Calculated properties

PBEsol+DMFT gives rhombohedral HfNbBN [R3m] (lattice fixed to that of HfNbCN) a long-time d-shell moment in the paramagnet (maximum over sites) of 0.000 Bohr magnetons, a maximum short-time (τ = 0) d-shell moment of 1.654 Bohr magnetons and a m*/m_band of 1.039.

PBEsol+DMFT predicts that hexagonal BaTiAs2 [P63/mmc] (lattice fixed to that of BaHfAs2) has a long-time d-shell moment in the paramagnet (maximum over sites) of 0.081 Bohr magnetons, a maximum short-time (τ = 0) d-shell moment of 1.483 Bohr magnetons and a m*/m_band of 1.103.

PBEsol+DMFT gives Hg2Mn2S3Te [Pm] (on the lattice of Pb2Mn2S3Te) a long-time d-shell moment in the paramagnet (maximum over sites) of 4.763 Bohr magnetons and a maximum short-time (τ = 0) d-shell moment of 4.788 Bohr magnetons.

PBEsol+DMFT predicts that MgRuAl [Pmmm] has a long-time d-shell moment in the paramagnet (maximum over sites) of 0.226 Bohr magnetons, a maximum short-time (τ = 0) d-shell moment of 1.351 Bohr magnetons and a m*/m_band of 1.397.